Calculated properties

formula	space group	theory	ΔE_f [eV atom⁻¹]
tetragonal Bi4 Fe1 Pd15	P4/mmm	r²SCAN	-0.20
orthorhombic F5 Na2 Zn1	Immm	r²SCAN	-2.46
SrZn2As2	Pnma	r²SCAN	-0.79
SrNb2S4	Pbcm	r²SCAN	-1.69
rhombohedral Ba1 In1 Rh1 Zn1	R3m	r²SCAN	-0.42
orthorhombic Br7 Pu2 Rb2	Cmmm	r2SCAN+rVV10	-1.94
tetragonal Co3 Ga2 Mg1	P4/mmm	r²SCAN	-0.06
monoclinic Bi2 Rb2 Se6 U1	C2/m	r2SCAN+rVV10	-1.09